Simulation summary

m-hafnium dioxide, yttrium-for-hafnium substitution adjacent to a magnesium-for-hafnium substitution, charge 0, spin 1/2, about C1 symmetry, nucleus: O with 1 O at 1.32 Å, 1 Hf at 2.29 Å and 1 Mg at 2.30 Å, with the most spin by DD-PBE0 on HSE06 geometries (remark: the sign means little, as η is near 1) => oxygen-17 quadrupole coupling constant (QCC) 15.0 MHz
α-aluminium oxide [R3̄c, No. 167], zinc-for-aluminum substitution adjacent to a fluorine-for-oxygen substitution, charge -1, spin 1/2, about C1 symmetry, nucleus: O with 4 Al at 1.86 to 1.98 Å, 3.17 Å from the atom with the most spin by r2SCAN on HSE06 geometries (remark: this charge is never the stable one) => oxygen-17 quadrupole coupling constant (QCC) 2.19 MHz, integrated spin magnetization in the atom's Voronoi volume 0.070 electrons